First-principles data

Compound & Space group & Theory & Result \\
\hline
Si3F10 & P21 & HSE & magnetization M 0.00 μB/atom \\
Tl2SnI6 & Fm-3m & r2SCAN with the gap of HSE06, with independent particles & k (film, λ = 193 nm) 1.77; film refractive index at 193 nm 1.29 \\
monoclinic Ir$_2$SnBaO$_6$ & #12 & r²SCAN & magnetization M 0.00 μB/atom \\
triclinic MnNi$_3$O$_6$ & #2 & r2SCANh & calculated bandgap energy 1.77 eV \\